Simulation summary

Calculations on polar orthorhombic (Pca21) Hf0.5Zr0.5O2 with Sc on 12.5% of the cation sites and compensating vacancies on 3.12% of the O sites (clamped to the polar phase's (111) plane at +2% biaxial strain, in its own lowest orientation, one quasi-random Hf14Zr14Sc4O62 cell) with r2SCAN+rVV10 (remark: the best-oriented polar phase is strongly distorted) yield an effective coordination number of Sc of 5.9, a mean bond length of Sc of 2.138 Å, an effective coordination number of Hf of 6.5, a mean bond length of Hf of 2.131 Å, an effective coordination number of Zr of 6.4 and a mean bond length of Zr of 2.146 Å.